Computed values

Calculations on the (10-10) surface of Sc6RuP2 (P-62m) (12.4 Å film) with LDA yield a work function of 2.34 eV.
Calculations on the (100) ordered CdS0.6Se0.2Te0.2 surface (Imm2) (6.4 Å thick film) with r²SCAN yield a surface energy of 0.41 J/m².
With r²SCAN, we obtain for the (100) facet of LaCuAuGe2 (lanthanum copper gold germanide) (I-4m2) (4.3 Å thick film) a work function of 4.05 eV.
Calculations on ordered HfCuGe0.5Si0.5Sb (P-4m2) with PBEsol yield a density of states within about 0.4 eV of the Fermi level of 0.251 states/eV per atom.
Calculations on the (001) facet of PtAu5Cu6 intermetallic (Immm) (5.9 Å thick film) with r²SCAN yield a work function of 4.90 eV.
With SevenNet-0 (machine-learned potential), we obtain for YMn3Al2Ga2O12 (C2/m) (remark: not the ground state) a bulk modulus of 181 GPa.
With r²SCAN, we obtain for Se substituting for Br in Cs3Cl2Br (P-3m1) (1 in 4) (remark: doubtful) a largest spin moment on one atom of 0.872 μB.
Calculations on the (100) surface of CoSn4 (P4/nbm) (12.4 Å film) with OFR2 (remark: doubtful) yield a density of states within about 0.2 eV of the Fermi level of 0.521 states/eV per atom.